cubic Co24Pt5 [No. 217] was studied in r2SCAN, where its magnetic moment equals 1.6 μ_B/atom.
rhombohedral YUO4 [No. 166] was studied in HSE06, where its largest sphere-integrated U moment magnitude equals 0.86 Bohr magnetons.